DFT results

Ba3SrNi (Cc) by r²SCAN+rVV10 => Ni quadrupolar coupling constant C_Q (absolute value) 7.05 MHz, Ni NQR frequency ν_NQR (highest line) 3.59 MHz
KHg₂ScCl₈ (P1̄) by r²SCAN+rVV10 => Hg quadrupolar coupling constant C_Q (absolute value) 416 MHz, Hg NQR frequency ν_NQR (highest line) 212 MHz
Ca₂AuAl₃ (P6₃/mmc) by r2SCAN meta-GGA => Au quadrupolar coupling constant C_Q (absolute value) 9.42 MHz, Au NQR frequency ν_NQR (highest line) 4.71 MHz
SrIrCu (Imma) by r2SCAN meta-GGA => Ir quadrupolar coupling constant C_Q (absolute value) 365 MHz, Ir NQR frequency ν_NQR (highest line) 182 MHz
Mg₂IrSi₂ (P4/mbm) by r2SCAN meta-GGA => Ir quadrupolar coupling constant C_Q (absolute value) 796 MHz, Ir NQR frequency ν_NQR (highest line) 398 MHz
Mg₃IrAg₂In₃ (P6̄2m) by r2SCAN meta-GGA => Ir quadrupolar coupling constant C_Q (absolute value) 61.0 MHz, Ir NQR frequency ν_NQR (highest line) 30.5 MHz, Ag-site V_zz 1.17 ×10²¹ V/m²
Sr₂Pt₄AuSn₃ (P4̄m2) by r2SCAN meta-GGA => Au quadrupolar coupling constant C_Q (absolute value) 63.4 MHz, Au NQR frequency ν_NQR (highest line) 31.7 MHz
Ba₂Au₆Ge (P3̄m1) by r2SCAN meta-GGA => Au quadrupolar coupling constant C_Q (absolute value) 166 MHz, Au NQR frequency ν_NQR (highest line) 92.0 MHz
Ba8Mg2Au (C2/m) by r2SCAN meta-GGA => Au quadrupolar coupling constant C_Q (absolute value) 170 MHz, Au NQR frequency ν_NQR (highest line) 87.4 MHz
LaAuZn (P6̄m2) by r2SCAN meta-GGA => Au quadrupolar coupling constant C_Q (absolute value) 583 MHz, Au NQR frequency ν_NQR (highest line) 291 MHz
NiIrSi₂ (Pmc2₁) by r2SCAN meta-GGA => Ir quadrupolar coupling constant C_Q (absolute value) 362 MHz, Ir NQR frequency ν_NQR (highest line) 183 MHz
Sc5Ni2Au (I4/mcm) by r2SCAN meta-GGA => Au quadrupolar coupling constant C_Q (absolute value) 87.0 MHz, Au NQR frequency ν_NQR (highest line) 43.5 MHz